DFT results

Q: What does r2SCAN give for CePuP2 (R-3m)?
A: The formation energy per atom is -1.63 eV atom⁻¹.

Q: What does r2SCAN give for La2Pd5Zn3 (Ibam)?
A: The formation energy per atom is -0.70 eV atom⁻¹.

Task: estimate the r2SCAN+U result for Na2BaNpF8 (I-4m2).
Answer: formation energy per atom -3.71 eV atom⁻¹

Q: What does r2SCAN+rVV10 give for Ba2HfS4 (Pnma)?
A: The formation energy per atom is -2.16 eV atom⁻¹.

Task: estimate the r2SCAN+rVV10 result for Dy12C6I17 (C2/c).
Answer: formation energy per atom -1.35 eV atom⁻¹

Q: What does r2SCAN give for VPd2Cu (I4/mmm)?
A: The formation energy per atom is -0.24 eV atom⁻¹.

Task: estimate the r2SCAN+rVV10 result for Pb3S2Cl2 (C2/m).
Answer: formation energy per atom -0.93 eV atom⁻¹

Task: estimate the r2SCAN result for Ti3PdPt2Zn2Al (Amm2).
Answer: formation energy per atom -0.77 eV atom⁻¹

Q: What does r2SCAN+rVV10 give for NaSrTmCl6 (P-31c)?
A: The formation energy per atom is -2.63 eV atom⁻¹.

Q: What does r2SCAN+U+rVV10 give for NaBiVCl6 (P-31c)?
A: The formation energy per atom is -1.51 eV atom⁻¹.

Task: estimate the r2SCAN+rVV10 result for C11H9FN2O3 (P-1).
Answer: formation energy per atom -0.30 eV atom⁻¹

Task: estimate the r2SCAN+rVV10 result for Sr2Ca2Bi2S (I4/mmm).
Answer: formation energy per atom -1.50 eV atom⁻¹

Task: estimate the r2SCAN result for VGe2 (P6222).
Answer: formation energy per atom -0.13 eV atom⁻¹

Q: What does r2SCAN give for MnNi2Zn2 (C2/m)?
A: The formation energy per atom is -0.20 eV atom⁻¹.

Task: estimate the r2SCAN result for RbGd(NH2)4 (C2/c).
Answer: formation energy per atom -0.59 eV atom⁻¹

Task: estimate the r2SCAN result for Ce5NpN6 (C2/m).
Answer: formation energy per atom -1.68 eV atom⁻¹

Task: estimate the r2SCAN result for Hf2ON2 (P21/c).
Answer: formation energy per atom -2.38 eV atom⁻¹

Task: estimate the r2SCAN+U result for Fe2O(BO3) (Pc).
Answer: formation energy per atom -2.02 eV atom⁻¹

Q: What does r2SCAN+rVV10 give for RbCu2I2Br (P21/m)?
A: The formation energy per atom is -0.77 eV atom⁻¹.

Task: estimate the r2SCAN+U result for TlSr3NiO6 (C2/c).
Answer: formation energy per atom -2.18 eV atom⁻¹

Q: What does r2SCAN give for La2MnIr4Ge3 (P-4m2)?
A: The formation energy per atom is -0.83 eV atom⁻¹.

Task: estimate the r2SCAN result for Sr3GaAl (Pmmn).
Answer: formation energy per atom -0.23 eV atom⁻¹

Q: What does r2SCAN give for Mg5Pd6Bi (Cmmm)?
A: The formation energy per atom is -0.62 eV atom⁻¹.

Q: What does r2SCAN give for NiPtSn2 (P-3m1)?
A: The formation energy per atom is -0.43 eV atom⁻¹.